DFT results

MoNb2Mg2O8 [C2/c] | r2SCAN+U | mh* along b: 3.0 m_0 | hole effective mass along the a axis: 4.9 m_0 | c-axis hole effective mass: 17 m_0
Mg4Zn3Sb2O12 [C2/c] | DFT (r2SCAN) | hole eff. mass (5° from a): 2.9 m_0 | mh* along b: 3.1 m_0 | hole mass 5° off the ab-plane normal: 27 m_0
MnTlK2Cl8 [P-1] | r2SCAN+U+rVV10 | hole eff. mass (2° from a): 1.7 m_0 | hole effective mass along a direction 22° from [1−1−1]: 27 m_0 | hole effective mass along a direction 15° from [01−1]: 47 m_0
TlLuS2 [R-3m] | DFT (r2SCAN) | m* of holes parallel to the (001) plane: 0.70 m_0 | c-axis hole effective mass: 0.19 m_0
FeYO4 [I4_1/amd] | r2SCAN+U | m* of holes parallel to the (001) plane: 1.8 m_0 | c-axis hole effective mass: 0.58 m_0
Ag3Bi3ZrSe8 [R-3m] | r2SCAN+rVV10 | m* of holes parallel to the (001) plane: 0.19 m_0 | c-axis hole effective mass: 0.44 m_0
CuLa2CsSe3S [Cmcm] | r2SCAN+rVV10 | hole effective mass along the a axis: 1.6 m_0 | c-axis hole effective mass: 6.8 m_0 | mh* along b: 22 m_0
Ca2MgBiSb [Cmc21] | r2SCAN+rVV10 | c-axis hole effective mass: 0.12 m_0 | mh* along b: 0.52 m_0 | hole effective mass along the a axis: 0.75 m_0